Simulation summary

C7H7Cl2CuN7 (P-1) / DFT (r2SCAN) / maximum local spin moment: 0.596 μB
GdVO4 (I41/amd, no. 141), uniaxial [001] strain of -0.8% / DFT-PBEsol / maximum local spin moment: 6.784 μB / E(ε) − E(0): 0.773 meV atom⁻¹ / uniaxial tensile stress (negative in compression): -2.111 GPa
CrHfF6 (I4/mmm, no. 139), under 3 GPa pressure / DFT (r2SCAN) / maximum local spin moment: 3.096 μB
MnS6F2 (C2/m, no. 12), (001)-layered antiferromagnetic order / DD-r²SCANH / maximum local spin moment: 4.613 μB
HMnOI (Pmc21, no. 26), (010) in-plane biaxial strain of -3%, no out-of-plane cell relaxation / hybrid DFT (HSE06) / maximum local spin moment: 4.564 μB
CrGaF6 (P3, no. 143) / hybrid DFT (HSE06) / maximum local spin moment: 2.859 μB / energy relative to the R-3 ordering: 0.316 meV atom⁻¹
LaCrCl2F4 (I4/mmm, no. 139), (001)-layered antiferromagnetic order / r²SCAN+rVV10 / maximum local spin moment: 2.530 μB / ΔE vs. ferromagnetic start: 1.35 meV per Cr atom
FeVSb2O8F2 (P-1) / WC / maximum local spin moment: 2.749 μB